First-principles data

Crystal, Space group, System, Method, Remark, Result
monoclinic gallium oxide, -, "vacant gallium site (Va_Ga), charge 0, spin 1/2, on the Ga site with 4 O at a mean 1.84 Å, about C1 symmetry, nucleus: O with 3 Ga at 1.84 to 1.92 Å, 2.56 Å from the atom with the most spin", PBEsol on HSE06 geometries, this charge is never the stable one, isotropic ¹⁷O hyperfine coupling a -6.86 MHz; axial ¹⁷O hyperfine coupling b (A∥ = a + 2b) -3.80 MHz; quadrupole coupling eQVzz/h of ¹⁷O 6.76 MHz; net spin on the atom (in its Voronoi cell) 0.022 electrons
alpha-quartz silica, -, "fluorine–hydrogen defect pair (F_i–H_i), charge -1, spin 1/2, about C1 symmetry, nucleus: O with 2 Si at 1.61 Å, 2.31 Å from the atom with the most spin", r2SCAN on HSE06 geometries, this charge is never the stable one; in a test radical the isotropic part was over 25% off the all-electron value, isotropic ¹⁷O hyperfine coupling a -34.4 MHz; axial ¹⁷O hyperfine coupling b (A∥ = a + 2b) -5.10 MHz
monoclinic hafnium oxide, -, "tin incorporated on the hafnium sublattice (Sn_Hf), charge +1, spin 1/2, about C1 symmetry, nucleus: O with 1 Sn at 2.03 Å and 2 Hf at 2.05 to 2.15 Å, 2.73 Å from the atom with the most spin", HSE06, -, isotropic ¹⁷O hyperfine coupling a -3.28 MHz; axial ¹⁷O hyperfine coupling b (A∥ = a + 2b) -4.48 MHz; quadrupole coupling eQVzz/h of ¹⁷O -3.24 MHz; field-gradient asymmetry η 0.26; net spin on the atom (in its Voronoi cell) 0.022 electrons; net s spin on the atom (in its PAW sphere) 0.001 electrons
MgO (magnesium oxide), -, "magnesium–oxygen divacancy (Va_Mg–Va_O), charge -1, spin 1/2, about C4v symmetry, nucleus: O with 6 Mg at 2.09 to 2.11 Å, 6.33 Å from the atom with the most spin, mean of 4 alike", PBEsol on HSE06 geometries, -, isotropic ¹⁷O hyperfine coupling a -2.22 MHz; axial ¹⁷O hyperfine coupling b (A∥ = a + 2b) -0.13 MHz; quadrupole coupling eQVzz/h of ¹⁷O 0.10 MHz; net spin on the atom (in its Voronoi cell) 0.001 electrons
α-alumina, R-3c, "carbon incorporated on the aluminum sublattice (C_Al), charge +3, spin 1, about C1 symmetry, nucleus: O with 3 Al at 1.79 to 1.86 Å, 2.67 Å from the atom with the most spin", DD-PBE0 on HSE06 geometries, -, isotropic ¹⁷O hyperfine coupling a -4.39 MHz; axial ¹⁷O hyperfine coupling b (A∥ = a + 2b) -2.59 MHz; quadrupole coupling eQVzz/h of ¹⁷O 3.76 MHz; net spin on the atom (in its Voronoi cell) 0.033 electrons
sinoite (disilicon dinitride oxide), -, "boron–vacancy defect pair (B_Si–Va_N), charge -1, spin 1/2, about C1 symmetry, nucleus: O with 1 B at 1.42 Å and 1 Si at 1.62 Å, 1.42 Å from the atom with the most spin", DD-PBE0 on HSE06 geometries, this charge is never the stable one, isotropic ¹⁷O hyperfine coupling a -55.7 MHz; axial ¹⁷O hyperfine coupling b (A∥ = a + 2b) -4.19 MHz; quadrupole coupling eQVzz/h of ¹⁷O -6.56 MHz; net spin on the atom (in its Voronoi cell) 0.036 electrons
Si (silicon), -, "fluorine–oxygen defect pair (F_i–O_i), charge 0, spin 1/2, about Cs symmetry, nucleus: O with 2 Si at 1.61 to 1.65 Å, part of the defect, 3.42 Å from the atom with the most spin", HSE06, this charge is never the stable one, isotropic ¹⁷O hyperfine coupling a -2.90 MHz; axial ¹⁷O hyperfine coupling b (A∥ = a + 2b) -0.45 MHz; quadrupole coupling eQVzz/h of ¹⁷O -4.33 MHz; field-gradient asymmetry η 0.72; net spin on the atom (in its Voronoi cell) 0.006 electrons; net p spin on the atom (in its PAW sphere) 0.002 electrons
HfZrO4 (HZO), Pc, "nitrogen–vacancy defect pair (N_O–Va_O), polar orthorhombic phase, Hf and Zr in alternate (001) planes, charge 0, spin 1/2, on the O site with 1 Hf and 2 Zr at a mean 2.11 Å and the O site with 2 Hf and 2 Zr at a mean 2.19 Å, about C1 symmetry, nucleus: O with 2 Zr at 2.14 to 2.16 Å and 2 Hf at 2.14 to 2.28 Å, 2.16 Å from the atom with the most spin", PBEsol on HSE06 geometries, -, isotropic ¹⁷O hyperfine coupling a -14.3 MHz; axial ¹⁷O hyperfine coupling b (A∥ = a + 2b) -2.00 MHz; quadrupole coupling eQVzz/h of ¹⁷O -1.13 MHz; net spin on the atom (in its Voronoi cell) 0.015 electrons
rutile TiO2, P42/mnm, "Fe on Ti's site, charge +1, spin 3/2, about C2v symmetry, nucleus: O with 3 Ti at 1.92 to 2.03 Å, 3.54 Å from the atom with the most spin, mean of 2 alike", DD-PBE0 on HSE06 geometries, this charge is never the stable one; the ground state is unsure, isotropic ¹⁷O hyperfine coupling a -0.19 MHz; axial ¹⁷O hyperfine coupling b (A∥ = a + 2b) -0.46 MHz; net spin on the atom (in its Voronoi cell) 0.005 electrons
c-indium oxide, -, "nitrogen–nitrogen defect pair (N_O–N_O), charge +1, spin 1/2, about C2 symmetry, nucleus: O with 4 In at 2.16 to 2.22 Å, 3.44 Å from the atom with the most spin, mean of 2 alike", DD-PBE0 on HSE06 geometries, -, isotropic ¹⁷O hyperfine coupling a 2.54 MHz; axial ¹⁷O hyperfine coupling b (A∥ = a + 2b) 0.58 MHz; quadrupole coupling eQVzz/h of ¹⁷O 1.40 MHz; net spin on the atom (in its Voronoi cell) -0.003 electrons
antiferrodistortive strontium titanate, -, "vacant titanium site (Va_Ti), charge -3, spin 1/2, about C1 symmetry, nucleus: O with 1 Ti at 1.94 Å and 4 Sr at 2.44 to 3.05 Å, with the most spin", HSE06, this charge is never the stable one; some of the distortion may be the host's own, isotropic ¹⁷O hyperfine coupling a -34.7 MHz; axial ¹⁷O hyperfine coupling b (A∥ = a + 2b) -109 MHz; quadrupole coupling eQVzz/h of ¹⁷O -12.8 MHz; field-gradient asymmetry η 0.06; net spin on the atom (in its Voronoi cell) 0.722 electrons; net s spin on the atom (in its PAW sphere) 0.010 electrons
InGaZnO4, P2/m, "W on In's site next to a vacancy of In, Ga and Zn ordered in rows, charge +2, spin 1, on the In site with 6 O at a mean 2.19 Å and the In site with 6 O at a mean 2.19 Å, about C2 symmetry, nucleus: O with 2 Ga at 1.87 to 2.20 Å and 2 Zn at 1.97 Å, 2.94 Å from the atom with the most spin, mean of 2 alike", r2SCAN on HSE06 geometries, in a test radical the isotropic part was over 25% off the all-electron value, isotropic ¹⁷O hyperfine coupling a -4.39 MHz; axial ¹⁷O hyperfine coupling b (A∥ = a + 2b) -4.83 MHz